Computed values

GGA-PBE run on Ti6GaAl5 in C2/m (remark: doubtful: it includes the strain energy of another functional's geometry) finished: formation energy = -0.41 eV per atom
PBE+D3 run on In5GaN6 in P3m1 (remark: doubtful: it includes the strain energy of another functional's geometry) finished: formation energy = -0.04 eV per atom
GGA-PBE run on La2PbZrO6 in R32 (remark: doubtful: it includes the strain energy of another functional's geometry) finished: formation energy = -2.64 eV per atom
SevenNet-l3i5 (machine-learned potential) run on In4NSb3 in P-4m2 finished: formation energy = 0.10 eV per atom
AM05 run on TlPbI2Br in Pmmm (remark: doubtful: it includes the strain energy of another functional's geometry) finished: formation energy = -0.66 eV per atom
r²SCAN run on Pb3ZrTi2O9 in Pm (remark: doubtful: it includes the strain energy of another functional's geometry) finished: formation energy = -2.63 eV per atom
GGA-PBE run on Nb3AsP2 in Cm, Cm order with 42% unlike pairs (remark: doubtful: it includes the strain energy of another functional's geometry) finished: formation energy = -0.90 eV per atom
PBEsol+SOC run on stannic selenide (SnSe2) in Fd-3m (remark: doubtful: it includes the strain energy of another functional's geometry) finished: formation energy = -0.35 eV per atom; vs expt.: SnSe2 (P-3m1): formation enthalpy -121.34 kJ/mol, or -0.41919 eV/atom
GGA-PBEsol run on Sn3Ge4Si3 in Cm finished: formation energy = 0.08 eV per atom
SevenNet-l3i5 (machine-learned potential) run on Zn4SSeTe2 in P4/mmm finished: formation energy = -0.27 eV per atom
GGA-PBE run on HfPd2Te4Se2 in P3m1 (remark: doubtful: it includes the strain energy of another functional's geometry) finished: formation energy = -0.38 eV per atom
r²SCAN+rVV10 run on MgAg2In in Fm-3m (remark: doubtful: it includes the strain energy of another functional's geometry) finished: formation energy = -0.16 eV per atom